Computed values

SiCl4 on Mo(110) precovered with 0.5 ML O in threefold hollow sites, (2×1) cell, coverage 0.89 per nm², reacted: split into SiCl3 (on O) and Cl (on Mo), 1 Si-Cl bond opened; rev-vdW-DF2 (remark: not checked against measurements; other products may be lower); E_ads for reactive adsorption from the gas phase (negative if exothermic): -1.75 eV
hexafluorobutadiene adsorbed on bare β-Ga2O3(010), coverage 0.73 per nm², reacted: split into F (on Ga) and C4F5 (on Ga and O), 1 C-F bond opened; r2SCAN+rVV10 (remark: not checked against measurements; the surface is metastable, as it has a lower form; other products may be lower); E_ads for reactive adsorption from the gas phase (negative if exothermic): -3.83 eV
SiBr4 on clean Ge(100)-p(2×2) with buckled dimers, coverage 0.78 per nm², reacted: split into SiBr3 (on Ge) and Br (on Ge), 1 Br-Si bond opened; ωB97M-V//r2SCAN+rVV10 (remark: the same calculation in r2SCAN+rVV10 missed its lab check; other products may be lower); E_ads for reactive adsorption from the gas phase (negative if exothermic): -2.37 eV
Zr(NMe2)4 adsorbed on amorphous Al2O3 with 7.2 OH per nm², coverage 0.45 per nm², reacted: ZrC8H25N4 (with H from the surface, on O); RPBE-D3//r2SCAN+rVV10 (remark: not checked against measurements; one small patch, and a learned potential made the glass; the surface is metastable, as it has a lower form; other products may be lower); E_ads for reactive adsorption from the gas phase (negative if exothermic): -2.49 eV
EtOH adsorbed on bare AlN(10-10), coverage 1.08 per nm², reacted: split into C2H5O (on Al) and H (on N), 1 O-H bond opened; rev-vdW-DF2//r2SCAN+rVV10 (remark: not checked against measurements; other products may be lower); E_ads for reactive adsorption from the gas phase (negative if exothermic): -3.03 eV
MeCHO adsorbed on amorphous SiO2 with 2.1 OSiMe3 and 2.1 OH per nm², coverage 0.69 per nm², reacted: C3H7O (with CH3 from the surface, on Si); HSE06-D3//r2SCAN+rVV10 (remark: not checked against measurements; one small patch, and a learned potential made the glass; the surface is metastable, as it has a lower form; other products may be lower); E_ads for reactive adsorption from the gas phase (negative if exothermic): -1.87 eV
CH2 adsorbed on bare Rh(111), coverage 1.01 per nm², reacted: split into CH (on Rh) and H (on Rh), 1 C-H bond opened; rev-vdW-DF2 (remark: the same calculation in r2SCAN+rVV10 missed its lab check; other products may be lower); E_ads for reactive adsorption from the gas phase (negative if exothermic): -4.96 eV
SiHCl3(ads) on surface-fluorinated wurtzite-structure ZnO(10-10) with 11.9 F per 100 Å², coverage 0.75 per nm², reacted: split into SiHCl2 (on O) and Cl (on Zn), 1 Si-Cl bond opened; HSE06-D3//r2SCAN+rVV10 (remark: not checked against measurements; the surface is metastable, as it has a lower form; other products may be lower); E_ads for reactive adsorption from the gas phase (negative if exothermic): -1.81 eV
HfCp2Me2 adsorbed on Si(100)-(2×1), with one Cl on each dimer atom, coverage 0.85 per nm², reacted: split into HfC11H13Cl (with Cl from the surface, unbound) and CH3 (on Si), 1 Hf-C bond opened; rev-vdW-DF2//r2SCAN+rVV10 (remark: not checked against measurements; other products may be lower); E_ads for reactive adsorption from the gas phase (negative if exothermic): -1.84 eV
SiMe3F adsorbed on bare cubic TaN(100), distorted, coverage 0.65 per nm², reacted: split into SiC3H9 (on N) and F (on Ta), 1 Si-F bond opened; rev-vdW-DF2 (remark: the same calculation in r2SCAN+rVV10 missed its lab check; the thin slab distorts; the surface is metastable, as it has a lower form; other products may be lower); E_ads for reactive adsorption from the gas phase (negative if exothermic): -1.29 eV
F2 on Ru(0001) precovered with 0.25 ML O in hcp sites, (2×2) cell, coverage 0.99 per nm², reacted: split into 2 × F (on Ru), 1 F-F bond opened; vdW-DF2 (remark: not checked against measurements); E_ads for reactive adsorption from the gas phase (negative if exothermic): -6.06 eV
HCl adsorbed on bare β-Si3N4(0001), coverage 0.67 per nm², reacted: split into Cl (on Si) and H (on N), 1 Cl-H bond opened; rev-vdW-DF2//r2SCAN+rVV10 (remark: not checked against measurements; the surface is metastable, as it has a lower form; other products may be lower); E_ads for reactive adsorption from the gas phase (negative if exothermic): -3.36 eV
CO2/W(110), clean surface, coverage 0.88 per nm², reacted: split into CO (on W) and O (on W), 1 C-O bond opened; r2SCAN+rVV10 (remark: this method missed its lab check; other products may be lower); E_ads for reactive adsorption from the gas phase (negative if exothermic): -3.66 eV
atomic N adsorbed on 4H-SiC(0001), with one OH on each top Si atom, coverage 1.02 per nm², reacted: NH (with H from the surface, on O); HSE06-D3//r2SCAN+rVV10 (remark: not checked against measurements; an idealized termination; other products may be lower); E_ads for reactive adsorption from the gas phase (negative if exothermic): -1.49 eV
Si0.5Ge0.5(100)-(2×1) with H-capped dimers (one H per dimer atom) and adsorbed HCOOH, coverage 0.82 per nm², reacted: CH3O2 (with H from the surface, on Si); ωB97M-V//r2SCAN+rVV10 (remark: not checked against measurements; one random arrangement of the alloy; other products may be lower); E_ads for reactive adsorption from the gas phase (negative if exothermic): -1.11 eV
XeF2/chlorinated m-HfO2(-111) with 2.3 terminal + 6.9 bridging Cl nm⁻², coverage 0.76 per nm², reacted: split into Xe (unbound) and 2 × F (on Hf), 2 Xe-F bonds opened; ωB97M-V//r2SCAN+rVV10 (remark: not checked against measurements; other products may be lower); E_ads for reactive adsorption from the gas phase (negative if exothermic): -3.69 eV
H2O adsorbed on bare Ti(0001), coverage 0.84 per nm², reacted: split into O (on Ti) and 2 × H (on Ti), 2 O-H bonds opened; rev-vdW-DF2 (remark: the same calculation in r2SCAN+rVV10 missed its lab check; the program warned about an electronic state; other products may be lower); E_ads for reactive adsorption from the gas phase (negative if exothermic): -5.74 eV
NH3 adsorbed on zinc-blende ZnS(110), with one H2S for each top Zn, a third of them split into SH and H, coverage 0.82 per nm², reacted: NH4 (with H from the surface, unbound); r2SCAN+rVV10 (remark: not checked against measurements; the surface is metastable, as it has a lower form; other products may be lower); E_ads for reactive adsorption from the gas phase (negative if exothermic): -0.97 eV
GaEt3 adsorbed on fluorinated bixbyite In2O3(111), with 10.1 F per nm², coverage 0.56 per nm², reacted: split into GaC4H10 (on F) and C2H5 (on O), 1 Ga-C bond opened; r2SCAN+rVV10 (remark: not checked against measurements; electrons probably enter the slab's conduction band, so it's sensitive to the cell and method; one of several forms of this termination; other products may be lower); E_ads for reactive adsorption from the gas phase (negative if exothermic): -2.01 eV
H2 adsorbed on bare Co(0001), coverage 1.19 per nm², reacted: split into 2 × H (on Co), 1 H-H bond opened; vdW-DF2 (remark: the same calculation in r2SCAN+rVV10 missed its lab check; other products may be lower); E_ads for reactive adsorption from the gas phase (negative if exothermic): -0.16 eV
H2O on clean anatase TiO2(001), coverage 0.78 per nm², reacted: split into OH (on Ti) and H (on O), 1 O-H bond opened; ωB97M-V//r2SCAN+rVV10 (remark: not checked against measurements; the real surface's reconstruction is left out); E_ads for reactive adsorption from the gas phase (negative if exothermic): -2.05 eV
RuCp2 adsorbed on bare TiN(111), ending in Ti, coverage 1.08 per nm², reacted: split into RuC10H8 (on Ti) and 2 × H (on Ti), 2 Ru-C and 2 C-H bonds opened; vdW-DF2 (remark: the same calculation in r2SCAN+rVV10 missed its lab check; other products may be lower); E_ads for reactive adsorption from the gas phase (negative if exothermic): -5.47 eV
B2H6 on clean monoclinic ZrO2(-111), coverage 0.75 per nm², reacted: 1 of its B on 1 O, 3 of its H on 1 Zr, 1 of its B on 1 Zr, rearranged, and in the adsorbate 1 B-H bond opened; HSE06-D3//r2SCAN+rVV10 (remark: not checked against measurements; other products may be lower); E_ads for reactive adsorption from the gas phase (negative if exothermic): -1.88 eV
TMGa adsorbed on the clean Ta(110) surface, coverage 0.81 per nm², reacted: split into GaCH3 (on Ta) and 2 × CH3 (on Ta), 2 Ga-C bonds opened; rev-vdW-DF2 (remark: the same calculation in r2SCAN+rVV10 missed its lab check; other products may be lower); E_ads for reactive adsorption from the gas phase (negative if exothermic): -3.41 eV
F adatom on GaN(0001) with 3/4 of the top-layer Ga atoms capped by NH2 and 1/4 by NH3, coverage 0.95 per nm², reacted: HF (with H from the surface, unbound); HSE06-D3//r2SCAN+rVV10 (remark: not checked against measurements; the slab has an unscreened polarization field; other products may be lower); E_ads for reactive adsorption from the gas phase (negative if exothermic): -1.92 eV
WCl6 adsorbed on the clean NiAl(110) surface, coverage 1.08 per nm², reacted: split into WCl4 (on Al and Ni) and 2 × Cl (on Al and Ni), 2 W-Cl bonds opened; rev-vdW-DF2 (remark: the same calculation in r2SCAN+rVV10 missed its lab check; other products may be lower); E_ads for reactive adsorption from the gas phase (negative if exothermic): -3.36 eV
SiF4 adsorbed on the clean RuAl(110) surface, coverage 1.00 per nm², reacted: split into SiF3 (on Ru) and F (on Al and Ru), 1 Si-F bond opened; vdW-DF2 (remark: the same calculation in r2SCAN+rVV10 missed its lab check; other products may be lower); E_ads for reactive adsorption from the gas phase (negative if exothermic): -0.60 eV
MeOH adsorbed on bare bixbyite Y2O3(111), coverage 0.52 per nm², reacted: split into CH3O (on Y) and H (on O), 1 O-H bond opened; HSE06-D3//r2SCAN+rVV10 (remark: other products may be lower); E_ads for reactive adsorption from the gas phase (negative if exothermic): -2.40 eV
SiH2(NHtBu)2 adsorbed on bare rutile SnO2(110), coverage 0.58 per nm², reacted: split into SiC8H21N2 (on O) and H (on O), 1 Si-H and 1 N-H bonds opened and 1 N-H bond formed; rev-vdW-DF2//r2SCAN+rVV10 (remark: not checked against measurements; electrons probably enter the slab's conduction band, so it's sensitive to the cell and method; depends on the slab's thickness; other products may be lower); E_ads for reactive adsorption from the gas phase (negative if exothermic): -4.69 eV
CF2 adsorbed on bare C54-TiSi2(001), coverage 0.64 per nm², reacted: split into CF (on Si and Ti) and F (on Ti), 1 C-F bond opened; rev-vdW-DF2 (remark: not checked against measurements; the thin slab distorts; the surface is metastable, as it has a lower form; other products may be lower); E_ads for reactive adsorption from the gas phase (negative if exothermic): -5.24 eV